DFT results

ordered Ta0.5Nb0.5N (space group Pc, monoclinic) / MACE-MPA-0 (machine-learned potential) / shear modulus (Hill average) 152.2 GPa / Young's modulus (Hill average) 398.9 GPa / Poisson's ratio (Hill average) 0.310 / longitudinal speed of sound in a polycrystal 6.951 km/s / transverse speed of sound in a polycrystal 3.645 km/s / elastic Debye temperature 546.8 K
MgSnO3 (space group R32, rhombohedral), at 5 GPa / r2SCAN meta-GGA / lattice constant a 5.195 Å / lattice constant c 14.03 Å / density 5.802 g/cm³ / mean distance to the nearest neighbour 2.022 Å / shortest distance from Sn to another atom 2.026 Å
ScLuO3 (space group R32) / MACE-MPA-0+D3(BJ) (machine-learned potential) / shear modulus (Hill average) 81.80 GPa / Young's modulus (Hill average) 211.0 GPa / elastic constant C11 301.9 GPa / elastic constant C12 144.8 GPa / elastic constant C13 102.0 GPa / elastic constant C33 231.9 GPa
ordered Mg0.5Zn0.5F2 (space group Cmmm, orthorhombic), -2.25% equibiaxial strain in (001), other strain components zero / HSE06@PBE / theoretical smallest direct gap 7.989 eV
TaW4 (space group R-3m) / SCAN (remark: doubtful: it includes the strain energy of another functional's geometry) / formation energy -0.05 eV/atom
HfMoSe2Te2, nanosheet / DFT (PBE) / work function 4.79 eV
Y3ScO6 (space group P3m1) / r2SCAN meta-GGA / formation energy -3.83 eV/atom
ZrTa6C7 (space group R-3m, rhombohedral), at 8 GPa / DFT (PBEsol) / theoretical band gap 0.00 eV
A15 Nb3Si (space group Pm-3n) / DFT (PBE) / density of states within about 0.2 eV of the Fermi level 1.250 states/eV per atom
GaSe, nanosheet, uniaxial strain εxx = +1%, x ∥ shortest lattice vector / DFT (PBEsol) (remark: without LO-TO splitting) / highest zone-center phonon 311 cm-1
α-GeTe (space group R3m, rhombohedral), biaxially strained by -2.4% in the (0001) plane / DFT (PBE) / lowest optical phonon at the zone centre (negative if imaginary) 110.2 cm⁻¹
HfZrAl (space group Ima2, orthorhombic) / PET-OMAD-S (machine-learned potential) / volume 20.1 Å³/atom
B2 YCu, in the YZn lattice / optB86b-vdW (remark: without LO-TO splitting) / highest zone-center phonon 121 cm-1
BaCaZr2O6 (space group P4/mmm, tetragonal) / DFT (PBEsol) / volume 14.1 Å³/atom
TiRh (space group R-3m, rhombohedral) / revPBE / formation energy -0.49 eV/atom [observed: TiRh (phase not stated): formation enthalpy = -143 kJ/mol (calorimetry at 1400 K, high-temperature mixing calorimetry)]
GeSiO4 (space group Fmmm) / DFT (PBE) (remark: doubtful: it includes the strain energy of another functional's geometry) / formation energy -2.08 eV/atom